Computed values

compound & symmetry & case & theory & remark & highest optical phonon frequency at Γ [cm-1] \\
\hline
KGeSb & P6$_3$mc & - & r2SCAN & without LO-TO splitting & 222 \\
Ca$_2$ZnCd$_3$Ga$_2$Al$_2$ & C2 & +1.5% shear strain between [001] and [010] & SevenNet-0 (machine-learned potential) & without LO-TO splitting & 242 \\
Cu$_2$InAlS$_4$ & I$\bar{4}$2m & - & PET-OMAD-S (machine-learned potential) & without LO-TO splitting & 444 \\
In$_3$AlS$_6$ & Cm & +1.2% shear strain between [100] and [010] & r²SCAN+D3(BJ) & without LO-TO splitting & 544 \\
AcAg$_2$BS$_4$ & I222 & -3.6% uniaxial strain along [100], other dimensions held & PBEsol & without LO-TO splitting & 667 \\
Sc$_3$As$_2$S & Immm & at 20 GPa & LDA & without LO-TO splitting & 400 \\
Pb$_2$AlTaO$_6$ & Fm$\bar{3}$m & at 1.5 GPa & r2SCAN & without LO-TO splitting & 845 \\
PtZnF$_6$ & R$\bar{3}$ & on the lattice of PtHgF6 & PBEsol & without LO-TO splitting & 583 \\